DFT results

Crystal; System; Theory; Remark; Initial-state In 1s core-level shift (CLS) from the mean In binding energy in the defect-free film [eV]; ΔEB(In 1s, initial state) with respect to the same site in the defect-free cell [eV]
amorphous In-Zn oxide (In:Zn = 2:1); "In atom (bonded to 5 O; 3.96 Å from the defect) at an O vacancy holding one H (charge +1; as H on metal; the missing O was bonded to 4 In; nearest metals In at 1.9 Å, In at 2.4 Å, In at 2.4 Å, In at 2.8 Å and Zn at 3.5 Å)"; r²SCAN; "not checked against measurements; a learned potential made the glass; without the cell's charged background, about 0.2 eV higher per unit of positive charge; with the core hole its sign may differ"; -0.03; 0.01
non-crystalline In-Ga oxide of metal composition In:Ga = 2:1; "In atom (bonded to 6 O; 3.79 Å from the defect) at interstitial H (charge -1; as a hydroxyl; nearest metals In at 2.5 Å, Ga at 2.7 Å, In at 2.8 Å, In at 2.8 Å and Ga at 2.9 Å)"; r²SCAN; "not checked against measurements; a learned potential made the glass; it may ionize in a larger cell; metals trap two of the electrons, and in HSE06 such forms are almost never as stable as charge +1; includes a lasting rearrangement of the glass; without the cell's charged background, about 0.2 eV higher per unit of positive charge; with the core hole its sign may differ"; 0.16; -0.22